Computed values

Compound; Space group; System; Method; Remark; Result
Mg3NSb; Pm-3m; at 10 GPa; r2SCAN meta-GGA; -; "lattice constant a 4.206 Å; density 4.657 g/cm³; mean distance to the nearest neighbour 2.277 Å; shortest distance from N to its first shell of neighbours 2.103 Å; longest distance from N to its first shell of neighbours 2.103 Å; change in volume -8.998 %"
ZrNiCuAl; P-3m1; -; DFT (PBEsol); -; bulk modulus 150 GPa
CuPtAg4; C2/m; -; MS-B86bl; doubtful: it includes the strain energy of another functional's geometry; formation energy 0.1 eV per atom
TiNbW2N4; Amm2; -; HSE06 hybrid DFT; -; density of states within about 0.2 eV of the Fermi level 0.197 states/eV per atom